Simulation summary

Task: estimate the PBEsol on HSE06 geometries result for a vanadium substitutional on gallium in GaAs (gallium arsenide) (charge 0, spin 1, about Td symmetry, nucleus: As with 4 Ga at 2.45 to 2.46 Å, 6.18 Å from the atom with the most spin, mean of 12 alike).
Answer: ⁷⁵As NQCC 2.36 MHz and N↑ − N↓ in the atom's Voronoi cell -0.003 electrons